Calculated properties

DFT-HSE06 predicts that K4Na2PAs in P-6m2, No. 187 (on the lattice of K4Na2PSb) (remark: without LO-TO splitting) has a highest zone-center phonon frequency of 157 cm-1.

DFT-r2SCAN predicts that Ba3SrAg4Se6 in Cm, No. 8 has a mean electron effective mass of 0.21 m_e.

RPA@r2SCAN predicts that WPtNi2 in I-4m2, No. 119 has a formation energy of -0.16 eV/atom.

DFT-PBEsol predicts that Mo3WSe12 in P-1 (remark: without LO-TO splitting) has a highest zone-center phonon frequency of 284 cm-1.